Computed values

SrSn5Te6 in C2/m
functional: DFT (r2SCAN)
lowest optical phonon frequency at Γ (imaginary shown as negative): -38.95 cm⁻¹

K2TeCl4 in #139
functional: DFT (r2SCAN)
lowest optical phonon frequency at Γ (imaginary shown as negative): 51.94 cm⁻¹

BaNi2P2 (barium nickel phosphide) in #139
functional: CHGNet 0.3.0 (machine-learned potential)
lowest optical phonon frequency at Γ (imaginary shown as negative): 71.24 cm⁻¹

Ta-W-Ru compound Ta2WRu2 in #107
functional: PET-OMat-S (machine-learned potential)
lowest optical phonon frequency at Γ (imaginary shown as negative): 70.10 cm⁻¹

NaBiSe2 (sodium bismuth selenide) in #166
functional: DFT-PBEsol
lowest optical phonon frequency at Γ (imaginary shown as negative): 77.84 cm⁻¹

hexagonal vanadium disilicide, +1.2% [11-20] uniaxial strain
functional: CHGNet 0.3.0 (machine-learned potential)
lowest optical phonon frequency at Γ (imaginary shown as negative): 79.97 cm⁻¹

RbTlCuAuI4 in #5, -1% [100] uniaxial strain
functional: hybrid DFT (HSE06)
lowest optical phonon frequency at Γ (imaginary shown as negative): 19.12 cm⁻¹

Hf-Ru-In compound HfRu2In in #225
functional: PET-OMat-S (machine-learned potential)
lowest optical phonon frequency at Γ (imaginary shown as negative): 138.8 cm⁻¹